Simulation summary

According to r2SCAN, orthorhombic Pt$_7$Ir (Cmmm) (-0.5% biaxial strain in the (001) plane) has a density of states within about 0.2 eV of the Fermi level of 1.558 states/eV per atom.
At the MACE-MPA-0 (machine-learned potential) level, orthorhombic NiCoFe$_2$ (Pmmm) (+3% biaxial strain in the (100) plane) shows an energy relative to the unstrained cell of 17.31 meV/atom and a mean in-plane stress, positive in tension of 8.147 GPa.
According to r²SCAN+rVV10, rhombohedral ordered GaTe$_{0.5}$S$_{0.5}$ (R-3m) has a density of states within about 0.2 eV of the Fermi level of 0.439 states/eV per atom and a mean Fermi velocity of 8.222 10⁵ m/s.
According to PET-OMAD-S (machine-learned potential), tetragonal SnTiSr$_2$O$_6$ (I4/m) has a volume of 12 Å³/atom.